First-principles data

Within r²SCAN, Ca2PdZn7 (P-4m2) is found to have an abs. cross section per particle volume (small sphere in water, 400–700 nm) of 27 μm²/μm³ and an abs. cross section per particle volume (small sphere in water, 700–1350 nm) of 2.3 μm²/μm³.
RhZn15 (P-6m2) was studied in r²SCAN, where its shear modulus equals 49.8 GPa, its Young's modulus (Y) equals 129 GPa, its Poisson's ratio σ equals 0.30, its crystallographic density Dx equals 8.10 g/cm^3, its bulk modulus −V(∂P/∂V) equals 107 GPa and its universal anisotropy index A^U equals 0.04.
Na2Co(NO3)4 (P21/c) was studied in r2SCAN+U, where its electron density-of-states effective mass equals 11 m₀, its conduction-band effective DOS at 300 K equals 9.1e+20 cm⁻³, its energy separation to the next conduction band of the same spin equals 0.00 eV, its absolute energy difference between the majority- and minority-spin conduction band edges equals 0.00 eV, its density-of-states mass md* for holes equals 13 m₀ and its effective valence band density of states (300 K) equals 1.2e+21 cm⁻³.
Within r²SCAN, ordered TiGa0.25Al0.75 (Pmmm) is found to have a nearest-neighbour spacing d(Ti–Ti) of 2.79 Å, a nearest-neighbour spacing d(Al–Al) of 2.80 Å and a nearest-neighbour bond length d(Ga–Al) of 2.81 Å.
Within r²SCAN, Sc3RhPt2Ga3 (P-62m) is found to have a stiffness matrix element C11 of 218 GPa, a stiffness matrix element C12 of 111 GPa, a stiffness matrix element C13 of 114 GPa, a stiffness matrix element C33 of 132 GPa and a stiffness matrix element C44 of 58.6 GPa.
CaScAs (I4/mmm) was studied in r²SCAN, where its stiffness matrix element C11 equals 105 GPa, its stiffness matrix element C12 equals 34.7 GPa, its stiffness matrix element C13 equals 34.7 GPa, its stiffness matrix element C33 equals 123 GPa, its stiffness matrix element C44 equals 39.6 GPa and its stiffness matrix element C66 equals 51.1 GPa.
Within r2SCAN+rVV10, K2Sc2PaS6 (C2/m) is found to have a Pa-projected spin moment magnitude from a calculation with spin-orbit coupling of 0.77 μB and a net spin magnetic moment including spin–orbit interaction of 0.93 μB per formula unit.
Hf3NbZn4 (P4/mmm) was studied in r²SCAN, where its ΔHf equals -0.2 eV atom⁻¹.
Within r2SCAN+rVV10, Mg3Sb2 (C2/m) is found to have a nearest-neighbour bond length d(Mg–Sb) of 2.74 Å.
Within r²SCAN, Fe4Rh (C2/m) is found to have a spectral width of the indefinite-permittivity range of 0.00 eV and a mean ε2 over 800–2500 nm (interband only, no Drude term) of 39.
Hf2FeCo (P4/mmm) was studied in r²SCAN, where its Hf-site Vzz equals -0.07 ×10²¹ V/m², its asymmetry parameter η of the Hf EFG tensor equals 0.00, its Hf quadrupolar coupling constant CQ (absolute value) equals 5.98 MHz, its highest pure quadrupole resonance frequency of hafnium equals 1.28 MHz, its Fe-site Vzz equals 0.83 ×10²¹ V/m² and its asymmetry parameter η of the Fe EFG tensor equals 0.00.
MgAuF6 (R-3) was studied in r²SCAN, where its width of the fully spin-polarized energy window below the VBM equals 1.04 eV and its fully spin-polarised energy range at the bottom of the conduction band equals 0.07 eV.